{"compound": "Sr5Ta3SbO15", "space_group": "P3m1", "method": "r2SCAN meta-GGA", "atomic volume [Å3/atom]": 13.4}
{"compound": "Ta2NbCo9 (0001)", "space_group": "R-3m", "system": "6.2 Å film", "method": "GGA-PBEsol", "density of states within about 0.2 eV of the Fermi energy [states/eV per atom]": 1.044, "degree of spin polarisation around EF [%]": -66.92, "highest spin magnetic moment among all atomic sites [Bohr magnetons]": 0.985}
{"compound": "NpCu2Ge2", "space_group": "I4/mmm", "system": "Ag substituting for Cu, 1 in 10", "method": "GGA-PBEsol", "cell parameter a [Å]": 4.014, "c-axis lattice parameter [Å]": 10.30, "avg. dopant–NN distance (4 neighbors) [Å]": 2.520, "relative change in mean atomic volume [%]": 1.734}
{"compound": "HfTi2N4", "space_group": "Cmcm", "system": "V_Ti^×, 42-atom cell", "method": "HSEsol", "density of states within about 0.4 eV of the Fermi energy [states/eV per atom]": 0.167}
{"compound": "CrRh3 (311)", "space_group": "Pm-3m", "system": "5.6 Å film", "method": "GGA-PBEsol", "computed electronic band gap [eV]": 0.00}
{"compound": "Ti4NbN4", "space_group": "I4/m", "method": "GGA-PBEsol", "heat of formation [eV/atom]": -1.72}
{"compound": "Sc3Cu4Ge4", "space_group": "C2/m", "system": "Zr_Sc (6-fold site), 1 in 9", "method": "HSE06 hybrid DFT", "density of states within about 0.4 eV of the Fermi energy [states/eV per atom]": 0.175}
{"compound": "Fe2AgAl3 (110)", "space_group": "P4/mmm", "system": "8.1 Å film", "method": "HSE06 hybrid DFT", "remark": "doubtful: it includes the strain energy of another functional's geometry", "surface energy [J m-2]": 0.69}
{"compound": "AgCuZnSiTe4", "space_group": "I-4", "system": "B_Si, 1 in 4", "method": "GGA-PBEsol", "computed E_LUMO − E_HOMO [eV]": 0.000}
{"compound": "LaZnAl", "space_group": "Imm2", "system": "V_La^× (site 1 of 2), 24-atom cell", "method": "r2SCAN+D3(BJ)-ATM", "remark": "doubtful: the average over energy may be far from the value at the Fermi level itself, and can even change the other way", "density of states within about 0.4 eV of the Fermi energy [states/eV per atom]": 0.484}
{"compound": "BeCu2I4 (101)", "space_group": "I-42m", "system": "21.0 Å film", "method": "SG4", "valence band maximum below the vacuum level [eV]": 5.15}
{"compound": "AuCu3-type TmPt3 (111)", "system": "4.7 Å film", "method": "PBEsol+SOC", "highest spin magnetic moment among all atomic sites [Bohr magnetons]": 1.336, "magnitude of the largest atomic orbital magnetic moment [Bohr magnetons]": 2.567}